Crystal; Symmetry; Case; Functional; Remark; Result
monoclinic ZrO2; #14; complex formed by a Ti substitutional on Zr and a Hf substitutional on Zr, charge -1, spin 1/2, about C1 symmetry, nucleus: O with 1 Hf at 2.12 Å, 1 Ti at 2.18 Å and 2 Zr at 2.23 Å, 2.18 Å from the atom with the most spin; DD-PBE0 on HSE06 geometries; -; "isotropic ¹⁷O hyperfine coupling a 1.52 MHz; axial ¹⁷O hyperfine coupling b (A∥ = a + 2b) -2.12 MHz; quadrupole coupling eQVzz/h of ¹⁷O 0.72 MHz; net spin on the atom (in its Voronoi cell) 0.015 electrons"
monoclinic HfO2; #14; complex formed by a Ti substitutional on Hf and a C substitutional on O, charge -1, spin 1/2, on the O site with 4 Hf at a mean 2.20 Å, about C1 symmetry, nucleus: O with 1 Ti at 2.02 Å and 2 Hf at 2.04 to 2.10 Å, 2.73 Å from the atom with the most spin; HSE06; this charge is never the stable one; "isotropic ¹⁷O hyperfine coupling a -6.72 MHz; axial ¹⁷O hyperfine coupling b (A∥ = a + 2b) -2.36 MHz; quadrupole coupling eQVzz/h of ¹⁷O -1.43 MHz; field-gradient asymmetry η 0.29; net spin on the atom (in its Voronoi cell) 0.014 electrons; net s spin on the atom (in its PAW sphere) 0.001 electrons"
θ-Al2O3; -; complex formed by an Al vacancy defect and a N substitutional on O, charge 0, spin 1, on the Al site with 4 O at a mean 1.77 Å and the O site with 3 Al at a mean 1.83 Å, about Cs symmetry, nucleus: O with 3 Al at 1.76 to 1.89 Å, 2.35 Å from the atom with the most spin, mean of 2 alike; DD-PBE0 on HSE06 geometries; -; "isotropic ¹⁷O hyperfine coupling a -12.6 MHz; axial ¹⁷O hyperfine coupling b (A∥ = a + 2b) -4.22 MHz; quadrupole coupling eQVzz/h of ¹⁷O 3.16 MHz; net spin on the atom (in its Voronoi cell) 0.049 electrons"